Computed values

With PBEsol, we obtain for trigonal Cd<sub>2</sub>Hg<sub>2</sub>SeTe<sub>3</sub> [#156] ((4+4) SL) an energy of formation of -0.29 eV per atom.

With MACE-MPA-0 (machine-learned potential), we obtain for rhombohedral SeTe<sub>3</sub>Zn<sub>4</sub> [#160] an energy of formation of -0.53 eV per atom.